Simulation summary

MgYNi2Si2 (space group P-3m1) by PBEsol → lowest optical phonon at the zone centre (negative if imaginary) 100.1 cm⁻¹
TaCo2Ni (space group I-4m2, #119) by SevenNet-0 (machine-learned potential) → lowest optical phonon at the zone centre (negative if imaginary) 132.7 cm⁻¹
Sr2ScBiO6 (space group P21/c, #14) by SevenNet-0 (machine-learned potential) → lowest optical phonon at the zone centre (negative if imaginary) 76.27 cm⁻¹
W6Mo (space group C2/m, #12) by PET-OMAD-S (machine-learned potential) → lowest optical phonon at the zone centre (negative if imaginary) 91.70 cm⁻¹
TlHfSe2Cl (space group P21/m) by PBEsol → lowest optical phonon at the zone centre (negative if imaginary) 24.77 cm⁻¹
Cs2BaI4 (space group C2/m, #12) by PET-MAD-S 1.6 (machine-learned potential) → lowest optical phonon at the zone centre (negative if imaginary) 31.35 cm⁻¹
Hf2Ti4In2C (space group I4/mmm, #139) by PET-OMAD-S (machine-learned potential) (remark: doubtful: it relaxed to a cell whose proportions differ from the given one's by over 8%) → lowest optical phonon at the zone centre (negative if imaginary) 81.06 cm⁻¹
Pd5Al2 (space group C2/c, #15) by PET-MAD-S 1.6 (machine-learned potential) → lowest optical phonon at the zone centre (negative if imaginary) 54.26 cm⁻¹
Mg2Pd5Al (space group Pbam) by PBEsol → lowest optical phonon at the zone centre (negative if imaginary) 56.72 cm⁻¹
InGa3Al2N6 (space group C2) by PET-OMAD-S (machine-learned potential) → lowest optical phonon at the zone centre (negative if imaginary) 135.8 cm⁻¹
NbWMo2C2 (space group P21, #4) by SevenNet-l3i5 (machine-learned potential) → lowest optical phonon at the zone centre (negative if imaginary) 98.38 cm⁻¹
InAl3As3Sb (space group R3m) by PET-OMAD-S (machine-learned potential) → lowest optical phonon at the zone centre (negative if imaginary) 40.24 cm⁻¹
Y6C2NTe3 (space group C2/m, #12) by PBEsol → lowest optical phonon at the zone centre (negative if imaginary) 97.26 cm⁻¹
Pb2SnSSe2 (space group Imm2, #44) by PET-OMAD-S (machine-learned potential) → lowest optical phonon at the zone centre (negative if imaginary) 24.13 cm⁻¹
Hf3Ti2Se10 (space group C2/m) by rVV10 → lowest optical phonon at the zone centre (negative if imaginary) -77.88 cm⁻¹
Pt4In (space group Imma, #74) by PBEsol → lowest optical phonon at the zone centre (negative if imaginary) 26.66 cm⁻¹
Rb3TaSe2Po2 (space group Fmm2, #42) by LDA → lowest optical phonon at the zone centre (negative if imaginary) 35.46 cm⁻¹
VNi2Zn (space group P4/mmm) by PET-OMat-S (machine-learned potential) → lowest optical phonon at the zone centre (negative if imaginary) 145.3 cm⁻¹
Sr2RhGa (space group R3m, #160) by PBEsol → lowest optical phonon at the zone centre (negative if imaginary) 71.29 cm⁻¹
Nb3CrAl2C2 (space group P3m1, #156) by PBEsol → lowest optical phonon at the zone centre (negative if imaginary) 88.32 cm⁻¹
Mg5VRh6 (space group Cmmm, #65) by PET-MAD-S 1.6 (machine-learned potential) → lowest optical phonon at the zone centre (negative if imaginary) 106.1 cm⁻¹
YPtPdIn (space group F-43m) by PET-MAD-S 1.6 (machine-learned potential) → lowest optical phonon at the zone centre (negative if imaginary) 65.91 cm⁻¹
CsRhSe2 (space group P-3m1, #164) by SevenNet-0 (machine-learned potential) → lowest optical phonon at the zone centre (negative if imaginary) 45.57 cm⁻¹
V7Fe6 (space group R-3m) by r2SCAN (remark: doubtful) → lowest optical phonon at the zone centre (negative if imaginary) 121.1 cm⁻¹